{"formula": "moissanite-6H (carborundum)", "case": "started as P63mc (form 2)", "xc": "TPSS", "remark": "doubtful: it includes the strain energy of another functional's geometry", "formation enthalpy [eV atom⁻¹]": -0.37, "observed": "formation enthalpy = -65.2 kJ/mol (6H, 298 K)"}
{"formula": "RbFe₂O₆", "sg": "Fd-3m, no. 227", "xc": "PBEsol", "magnetization M [Bohr magnetons per atom]": 0.77}
{"formula": "ZnSiCl₆", "case": "atomically thin sheet", "xc": "HSE06@PBE", "E_vac − E_CBM [eV]": 3.18}
{"formula": "Ga₃PAs₂", "sg": "P3m1, no. 156", "case": "on the lattice of Al3PAs2", "xc": "PBE", "conduction-band effective mass [m₀]": 0.04}